First-principles data

r²SCAN ΔSCF on r²SCAN+rVV10 geometries run on clean Rh(111), surface Rh atom (bonded to 9 Rh, and to Mo of the adsorbate; 0.1 Å above the adsorbate-free surface's top heavy atom) beside the adsorbed product of the step MoO2Cl2 → MoO2Cl* + Cl*, surface coverage 1.01 nm⁻² (remark: its lab check passed, but had no case like this; the product may have lower forms) finished: Fermi-referenced Rh 3d5/2 XPS binding energy calibrated to a single measured peak = 307.16 eV, Rh 3d5/2 binding energy shift relative to the substrate peak = -0.06 eV, initial-state contribution to the Rh 3d5/2 core-level shift relative to the substrate peak = -0.28 eV, Rh 3d5/2 final-state shift vs. the substrate line = 0.22 eV